Simulation summary

compound  case  method  remark  In 1s BE shift (initial state only) vs. mean In BE of the defect-free film [eV]  initial-state In 1s core-level shift (CLS) from the same atom's binding energy in the pristine structure [eV]
amorphous InGaZnO4 cooled from the melt at 270 K/ps  In atom (bonded to 6 O; 3.58 Å from the defect) at interstitial H (charge +1; as a hydroxyl; nearest metals Zn at 2.4 Å, In at 2.6 Å, Ga at 2.6 Å, In at 2.8 Å and In at 2.9 Å)  DFT-r2SCAN  not checked against measurements; a learned potential made the glass; without the cell's charged background, about 0.2 eV higher per unit of positive charge; with the core hole its sign may differ  -0.12  0.03